Task: estimate the mBJ result for In2AlAs3 [Imm2, #44].
Answer: conduction-band effective mass 0.09 m_e

Q: What does MACE-MPA-0 (machine-learned potential) give for FePd6Au [P4/mmm, #123]?
A: The formation enthalpy is -0.08 eV atom⁻¹.

Task: estimate the HSE06 result for Ti5Zn2Al [I4/mmm].
Answer: formation enthalpy -0.22 eV atom⁻¹

Q: What does r2SCAN give for Sr8Ir4CoPd3 [R3m, #160]?
A: The formation enthalpy is -0.31 eV atom⁻¹.

Q: What does r2SCAN+rVV10 give for Pd5PbAs [P4/mmm, #123] (-2.4% biaxial strain in the (001) plane) (remark: doubtful)?
A: The DOS within ~0.2 eV of E_F is 0.329 states/eV per atom and the strain energy is 12.90 meV per atom.

Task: estimate the PBEsol result for SrNiCoSn2 [P4/nmm, #129].
Answer: DOS within ~0.2 eV of E_F 0.867 states/eV per atom

Q: What does r2SCAN+rVV10 give for MoSn2S4Se2 [C2/m, #12] (-2% biaxial strain in the (001) plane)?
A: The DOS within ~0.2 eV of E_F is 0.187 states/eV per atom, the spin polarization P close to the Fermi level is 53.04 %, the largest on-site spin moment is 1.634 Bohr magnetons, the strain energy is 9.164 meV per atom and the average in-plane normal stress (+ tensile, − compressive) is -3.156 GPa.

Task: estimate the HSE06 result for ordered TiCoPdGa0.5Al0.5 [P-4m2, #115] (on the lattice of Mn2Co2Pd2GaAl).
Answer: DOS within ~0.2 eV of E_F 0.194 states/eV per atom, spin polarization P close to the Fermi level 63.31 % and largest on-site spin moment 1.863 Bohr magnetons

Task: estimate the WC result for ordered Hf1.5Ti0.5BiAs [P-6m2, #187] (remark: doubtful: it includes the strain energy of another functional's geometry).
Answer: energy relative to the ordered P3m1 structure 1.910 meV per atom

Q: What does LDA give for YScGaN3 [Imm2, #44] (on the lattice of YScInN3)?
A: The calculated E_g is 1.07 eV.

Q: What does HSE06 give for Ru2VO6 [P-42_1m, #113] (remark: doubtful: it includes the strain energy of another functional's geometry)?
A: The energy relative to the ordered P42/mnm structure is -31.47 meV per atom.

Q: What does PBEsol give for Sr4PSbICl [P-1, #2] (P-1 order)?
A: The mean atomic volume is 34.6 A^3/atom.

Q: What does HSE06 give for MnCu14Al [P4/mmm]?
A: The formation enthalpy is -0.05 eV atom⁻¹.

Task: estimate the HSE06 result for delta-NbNi3 (-1% uniaxial strain along [100]).
Answer: calculated E_g 0.00 eV

Task: estimate the r2SCAN result for NbRuCu4 [F-43m, #216].
Answer: formation enthalpy -0.03 eV atom⁻¹

Q: What does r2SCAN give for MgCd3Zn2O6 [Cm]?
A: The conduction-band effective mass is 0.16 m_e.

Q: What does HSE06+D3(BJ) give for EuOBr [P4/nmm] (remark: doubtful)?
A: The calculated E_g is 2.25 eV.

Q: What does PBEsol give for Ta3WO8 [I4/mmm, #139]?
A: The mean atomic volume is 10.0 A^3/atom.

Q: What does HSE06 give for Ta2NbPO10 [Cm, #8]?
A: The calculated direct band gap is 3.947 eV.

Q: What does PET-OMAD-S+D3(BJ) (machine-learned potential) give for InSeBr [P63mc] (remark: doubtful: the cell is unstable against strain in DFT)?
A: The single-crystal elastic constant C44 is 9.56 GPa and the Poisson's ratio (Voigt–Reuss–Hill average) is 0.309.

Task: estimate the r2SCAN+rVV10 result for ordered HfSi0.5Ge0.5O4 [Cmmm, #65].
Answer: calculated direct band gap 2.224 eV

Task: estimate the BLYP result for Y2AsBi [P4/mmm, #123].
Answer: mean atomic volume 29.7 A^3/atom

Q: What does PBEsol give for La2Zn2Cu [C2/m, #12]?
A: The mean atomic volume is 22.2 A^3/atom.

Task: estimate the MACE-MPA-0 (machine-learned potential) result for Rb4RuO4 [C2/m, #12].
Answer: lowest zone-centre optic mode frequency (negative when imaginary) 71.28 cm^-1